Calculated properties

r²SCAN gives TiB2O5 (space group Pbcn) a shear modulus of 62 GPa and a Young's modulus of 161 GPa.
an estimate of Ce³⁺'s light (r2SCAN+U ΔSCF and a learned potential's force constants, scaled to measurement) predicts that orthorhombic Lu2SrO4 (space group #62) (site: Sr) has an estimated energy of Ce³⁺'s 5d-4f emission of 2.71 eV.
band alignment (HSE06, as a correction to r2SCAN) predicts that the (201) surface of CaGe2O5 (space group Pbam) has a barrier for electrons from GaAs by HSE06 of 0.51 eV, a barrier for holes from GaAs by HSE06 of 3.02 eV and a limiting barrier from GaAs by HSE06 at the most stable face of 0.51 eV.
r2SCAN+rVV10 gives monoclinic OsRuS4 (space group #14) a calculated band gap of 0.38 eV.
GGA-PBEsol gives trigonal Hf3Mg2 (space group #164) a volume of 21.9 Å³ per atom.
r²SCAN predicts that YCu2InO4 (space group P-3m1) has a net magnetic moment of 0.00 μB per atom.
r²SCAN predicts that the orthorhombic CoHfAs(112) surface (space group #62) (nonmagnetic calculation) has a work function of 4.20 eV.
r2SCAN+rVV10 predicts that tetragonal BeCu2SiSe4 (space group #121) has a calculated least direct gap of 1.03 eV.
r²SCAN predicts that tetragonal W3Si4 (space group #139) has an energy of the cheapest swap of two unlike atoms of 4.44 eV.
GGA-PBEsol gives the cubic Ru4Lu3Ge13(110) surface (space group #223) a work function of 4.23 eV.
r2SCAN+rVV10, against HSE06's band edges predicts that boron substituting for carbon in monoclinic GeSi14C15 (space group #8) has a defect's donor level, below the conduction-band bottom of 2.27 eV, a defect's acceptor level, above the valence-band top of 1.08 eV, a defect's deepest level, from the nearer band edge of 1.08 eV, a peak energy of the acceptor's emission of 1.40 eV and a defect's classical barrier to capture of 1.49 eV.
r²SCAN predicts that kesterite-type InZn2CuS4 has a volume of 20.4 Å³ per atom.
r²SCAN gives tetragonal Au2Gd5Cs2As5 (space group #139) a volume of 29.2 Å³ per atom.
r²SCAN gives the C14 Al2Hf(11-20) surface a surface energy of 1.74 J/m².
HSE predicts that charge-disproportionated FeCaO3 has a formation energy of -2.06 eV per atom.
r2SCAN+rVV10 predicts that Na2Sc5S6 (space group R-3m) has a net magnetic moment of 0.00 μB per atom.
r²SCAN gives the monoclinic TcNb7Ta7RhO40(101) surface (space group #8) (remark: may be polar) a surface energy of 0.98 J/m².
r²SCAN predicts that cubic Cu4TiPo4 (space group #215) has a formation energy of -0.06 eV per atom.
r²SCAN gives monoclinic Ti4PdTe8 (space group #12) a density of 6.47 g/cm³, an energy above competing phases of 17 meV/atom, a cohesive energy of 3.93 eV/atom and a states at Fermi level of 0.41 per eV per atom.
G₀W₀@r2SCAN, before the exciton predicts that 2H-SiC (space group #186) has a calculated band gap by G0W0, before the exciton of 3.52 eV.
r²SCAN predicts that KGeTaO5 (space group Pnna) has a net magnetic moment of 0.00 μB per atom.
GGA-PBEsol gives tetragonal Sn3In (space group #115) a formation energy of 0.04 eV per atom.
r2SCAN+U predicts that rhombohedral TiLu3O6 (space group #148) (remark: the magnetic order is undecided) has a largest atomic moment of 0.72 μB, a magnetisation of 0.09 T and a lead of parallel spins over the best other order of 0.0 meV per magnetic atom.
r2SCAN+rVV10 gives cubic Sr3AsCl3 (space group #221) a net magnetic moment of 0.00 μB per atom.